## monoclinic HfO2, Al replacing Hf neighboring Si replacing Hf, charge 0, spin 1/2, about C1 symmetry, nucleus: Si with 4 O at 1.64 to 1.66 Å, part of the defect, 2.87 Å from the atom with the most spin
DD-PBE0 on HSE06 geometries results
remark: a lower, rearranged state exists
local spin population from Voronoi analysis: -0.005 electrons

## wurtzite GaN (space group P63mc), Ge on Ga's site next to interstitial N, charge +1, spin 1/2, about C1 symmetry, nucleus: N with 1 N at 1.33 Å, 1 Ge at 1.80 Å and 1 Ga at 1.91 Å, part of the defect, 1.33 Å from the atom with the most spin
HSE06 results
spin-up minus spin-down p occupation in the atom's PAW sphere: 0.186 electrons

## a-InGaZnO4 at a low density of 5.24 g/cm³, nearest metal to an H on metal at an O vacancy holding two H (charge 0)
LAK on r2SCAN geometries results
remark: such values missed their lab check; a learned potential made the glass; most sites include a lasting rearrangement of the glass
arithmetic mean of the unsigned ⁶⁷Zn quadrupole couplings C_Q (eQV_zz/h) at 6 such zinc sites: 24.8 MHz
min abs(C_Q) of ⁶⁷Zn over 6 sites where the atom is Zn: 15.4 MHz
largest absolute ⁶⁷Zn quadrupole coupling constant C_Q among 6 sites occupied by Zn: 34.5 MHz
standard deviation (1σ) of the magnitude of the ⁶⁷Zn quadrupolar coupling constant C_Q over 6 Zn sites: 7.9 MHz

## aq. reaction producing SiH2(OH)(NH2) + H2O from SiH3(NH2) + H2O2, undissociated molecules at 1 mol/L in pure water, no explicit solvent
r2SCAN-D4/SMD//B3LYP-D4 results
remark: checked against only a few measurements
change in Gibbs energy on reaction at 25 °C: -435.6 kJ/mol